DFT results

1. monoclinic zirconia, substitutional Mn impurity at the Zr site, charge +2, spin 1/2, about C1 symmetry, nucleus: Zr with 7 O at 2.03 to 2.33 Å, 3.94 Å from the atom with the most spin: PBEsol on HSE06 geometries (remark: hardly checked against measurements for such a metal; the ground state is unsure; may be spin-contaminated; the isotropic part lacks core polarization) axial hyperfine parameter b of ⁹¹Zr (defined by A∥ = a + 2b) -0.86 MHz
2. HZO [Pc], substitutional La impurity at the Hf site neighboring a substitutional Y impurity at the Hf site, polar orthorhombic phase, Hf and Zr in alternate (001) planes, charge -1, spin 1/2, about C1 symmetry, nucleus: Zr with 7 O at 2.03 to 2.28 Å, 2.07 Å from the atom with the most spin: r2SCAN on HSE06 geometries (remark: this charge is never the stable one; the isotropic part lacks core polarization; in a test radical the isotropic part was over 25% off the all-electron value) axial hyperfine parameter b of ⁹¹Zr (defined by A∥ = a + 2b) 0.61 MHz